DFT results

As4 Cd1 in No. 14, lead substitutional on arsenic (4-fold site), 1 in 24 by r2SCAN -> substitution energy 0.7 eV
Mg2 Pt9 Sb1 in No. 123, neutral platinum-site vacancy (site 2 of 4), 24-atom cell by r2SCAN -> density of states within about 0.4 eV of the Fermi level 0.569 states/eV per atom
B1 Co1 La1 Rh2 in No. 10, zinc substitutional on cobalt, 1 in 6 by PBEsol -> substitution energy -0.2 eV
HfSnPt2S8 in Cm, Bi substituting for Sn, 1 in 4 by r2SCAN+D3(BJ) -> net spin moment of the cell 1 μB, largest spin moment on one atom 0.138 μB
Co4 Ga1 In1 Y4 in No. 83 by PBEsol -> energy of mixing from Y2Co2In and Y2Co2Ga in the P4/mbm structure -0.993 meV/atom, Poisson's ratio (Hill average) 0.315, longitudinal speed of sound in a polycrystal 4.568 km/s, transverse speed of sound in a polycrystal 2.375 km/s, elastic Debye temperature 299.7 K
C1 Co4 Ga2 Mn2 in No. 139 by PET-OMat-S (machine-learned potential) -> energy of formation -0.2 eV/atom
Ag1 Hf1 Sc1(110) surface in No. 62, 8.5 Å film by HISS -> density of states within about 0.2 eV of the Fermi level 0.552 states/eV per atom
Ti4Rh3 in R-3, neutral Rh vacancy, 28-atom cell, Rh-rich by PBEsol -> defect formation energy 2.3 eV
Co6 Fe1 Ni2, (001) slab, about 10 Å thick (on the ordered crystal's own axes), with Pt for the outermost Co by MS-PBEl -> work function 5.1 eV
In4 Rh1(001) surface in No. 123, 12.0 Å film by PBEsol -> surface energy 0.6 J/m2
Br5 Fr2 Nb1 Se1 in No. 107 by r2SCAN+SOC -> hole mass (harmonic mean over directions) 1.981 m_e
Ag1 Li1 O4 S1(100) surface in No. 82, 12.7 Å film by PBEsol -> electron affinity 3.9 eV
6H-ZnS, titanium substitutional on zinc (site 1 of 3), 1 in 18 by revPBE0 -> calculated gap between filled and empty levels 2.445 eV, net spin moment of the cell 2 μB, largest spin moment on one atom 1.582 μB
CuInGa3 in P21/m, (010) surface, 5.8 Å film by HSE06 (remark: doubtful: it includes the strain energy of another functional's geometry) -> surface energy 0.7 J/m2
Mg3TaPd4 in P4/mmm, (110) surface, 8.3 Å film by HSE06 -> calculated band gap 0.0 eV
Cu3 Pt2 in No. 12, neutral platinum-site vacancy, 30-atom cell, Pt-rich by HSE06 (remark: doubtful: it includes the strain energy of another functional's geometry) -> defect formation energy 1.2 eV
As1 Li1 Sn1(10-11) surface in No. 166, 3.6 Å film by PBEsol -> calculated band gap 0.0 eV
Cl6 Mn2 Pb1(10-11) surface in No. 162, 12.4 Å film by SOGGA -> largest spin moment on one atom 4.437 μB
Ti2Ni2Zn3 in R-3m, Co substituting for Ni, 1 in 8 by r2SCAN+rVV10 -> substitution energy 0.3 eV
Ga4PAs2Sb in Amm2, neutral As vacancy, 32-atom cell, from the pure elements by AM05 (remark: doubtful: it includes the strain energy of another functional's geometry) -> defect formation energy 2.3 eV
Co4 Cu1 Fe1 Pd6 in No. 25 by PBEsol -> volume 13 Å³/atom
Ag5 Cu2 in No. 166, indium substitutional on silver (site 1 of 3), 1 in 20 by r2SCAN -> lattice constant a 2.844 Å, lattice constant c 47.67 Å, mean distance from the doped site to its 12 nearest neighbours 2.907 Å, change in volume per atom 0.974 %
La2AlGe2 in P4/mbm, neutral Ge vacancy, 30-atom cell by LDA -> density of states within about 0.4 eV of the Fermi level 0.489 states/eV per atom
Ba1 Ge4 Rh6 in No. 187, neutral rhodium-site vacancy (5-fold site), 33-atom cell, from the pure elements by TM (remark: doubtful: it includes the strain energy of another functional's geometry) -> defect formation energy 2.3 eV